r²SCAN run on Ga2 S1 Se1 (Imm2, #44), 2D form, 2 layers finished: ionisation energy = 5.91 eV
GGA-PBEsol run on Se1 Te3 Zr2, 2D form finished: work function = 4.95 eV
r²SCAN run on Al1 Co1 Ir1 Ti1 (P4mm, #99) finished: heat of formation = -0.73 eV per atom
WC run on N6 Ta3 Y1 (P2₁/m, #11) (remark: doubtful: it includes the strain energy of another functional's geometry) finished: heat of formation = -1.31 eV per atom
SOGGA run on Rh5 Ru4 (I4/mmm, #139), nickel substituting for rhodium (next to 8 Rh and 4 Ru), 1 in 15 (remark: doubtful: it includes the strain energy of another functional's geometry) finished: ΔE_sub = 0.30 eV
PBEsol+SOC run on Rb3MnH5 (I4/mcm), Co substituting for Mn, 1 in 4 (remark: not the ground state) finished: total spin magnetic moment of the cell = 18 μB, largest local spin magnetic moment μ_spin = 4.126 μB, maximum on-site orbital magnetic moment (absolute value) = 0.145 μB
r2SCAN+SOC run on Be12Au (I4/mmm) finished: density of electronic states g(E) within roughly 0.4 eV on either side of the Fermi level = 0.222 states/eV per atom
WC run on cubic lithium sulfide, (110)-oriented surface, 4.0 Å film (remark: doubtful: it includes the strain energy of another functional's geometry) finished: surface energy γ = 0.53 J/m^2
r²SCAN run on Cu1 Pt2 Ti1 (I4/mmm, #139), (100)-oriented surface, 7.8 Å film finished: nearest-neighbor distance averaged over all atoms = 2.662 Å, distance between the top and bottom atomic planes of the slab = 6.046 Å, minimum distance between any two atoms = 2.635 Å
r²SCAN run on Mg1 Pt2 Sr1 Zn1 (I-4m2, #119), (100)-oriented surface, 8.3 Å film finished: density of electronic states g(E) within roughly 0.2 eV on either side of the Fermi level = 0.488 states/eV per atom
SOGGA11 run on HfGeN2O (Cm), Si substituting for N (next to 2 Ge and 1 Hf), 1 in 14 finished: total spin magnetic moment of the cell = 1 μB, largest local spin magnetic moment μ_spin = 0.258 μB
PBEsol+DMFT run on Nb6CoRh (Pm-3) finished: highest long-lived on-site d-electron moment in the paramagnetic (PM) phase = 0.329 μB, largest instantaneous d-electron local moment = 1.735 μB, quasiparticle mass renormalisation = 1.245
r²SCAN run on Ca4Fe4P4CN3 (I4mm) finished: heat of formation = -0.82 eV per atom
PET-OMat-S (machine-learned potential) run on Mg1 Se2 Zn1 (Pna2₁, #33), (100)-oriented surface, 10.6 Å film finished: surface energy γ = 0.33 J/m^2
HSE run on Co2 Ir1 Ni1 (P4/mmm, #123) finished: elastic stiffness c13 = 177.2 GPa, elastic stiffness c33 = 242.6 GPa, elastic stiffness c44 = 119.7 GPa, largest local spin magnetic moment μ_spin = 2.363 μB, isotropic Poisson ratio (VRH) = 0.344
GW (G0W0 from r2SCAN) run on In1 S3 Sc1 (P2₁/m, #11) finished: calculated minimum direct band gap = 3.437 eV
MGGAC run on S5 Se1 Sn2 V1 (Cm, #8), 2D form, 2 layers finished: largest local spin magnetic moment μ_spin = 1.280 μB
rev-vdW-DF2 run on C1 Ge6 Si1 (R3m, #160), (11-20)-oriented surface, 7.6 Å film (remark: doubtful: it includes the strain energy of another functional's geometry) finished: surface energy γ = 0.83 J/m^2
GGA-PBEsol run on Cr1 Ta3 (Fm-3m, #225) finished: density of electronic states g(E) within roughly 0.4 eV on either side of the Fermi level = 1.190 states/eV per atom
r²SCAN run on C2 N5 Nb4 Ta3 (P3m1, #156) finished: a-axis length = 2.975 Å, lattice parameter c = 20.09 Å
HSE run on Cu2 In1 Lu2 (P4/mbm, #127), (100)-oriented surface, 10.9 Å film finished: calculated energy gap = 0.00 eV
HSE run on Bi4 Cd1 Mg3 Na2 Rb2 (Fmm2, #42) (remark: doubtful: it includes the strain energy of another functional's geometry) finished: alloy formation enthalpy from the P4mm parent compounds RbNaMg₂Bi₂ and RbNaCd₂Bi₂ = -3.465 meV atom⁻¹
MACE-MPA-0 (machine-learned potential) run on RbZn4P3 (R-3m), neutral Zn vacancy (4-fold site), 32-atom cell, from the pure elements finished: formation energy E_f = 0.92 eV
GGA-PBEsol run on Cu5 In1 (P-62m, #189), cadmium substituting for indium, 1 in 6 finished: density of electronic states g(E) within roughly 0.4 eV on either side of the Fermi level = 0.268 states/eV per atom